Computed values

Li4B4TeSSe6 [P1] / BEEF-vdW / reciprocal of the direction-averaged inverse hole effective mass: 0.408 m_0
monoclinic C9H3Cl2NO2S [C2/c], at 3 GPa / HSE06+D3 (remark: doubtful) / reciprocal of the direction-averaged inverse hole effective mass: 3.990 m_0
monoclinic Co3PdNi4 [C2/m], +2% biaxial strain in the (100) plane / MGGAC (remark: doubtful: the run may have ended in a false, metastable or unconverged electronic or spin state) / magnetization M: 1.13 μB/atom
Li3GaN2 [Ia-3] / PBEsol (remark: without LO-TO splitting) / ω_max(Γ): 740 1/cm
W2Zr3C5 [R-3m] / PET-OMAD-S (machine-learned potential) / formation energy from the elements: -0.53 eV per atom
orthorhombic Mo2As2P [Imm2], Imm2 order with 30% unlike pairs / HISS / calculated E_gap: 0.00 eV
monoclinic In3S4 [C2/m] / PBEsol / mean density of states in a window of roughly ±0.2 eV centred on EF: 0.180 states/eV per atom
rhombohedral Na2TaNbO6 [R3] / HSE06 / formation energy from the elements: -2.66 eV per atom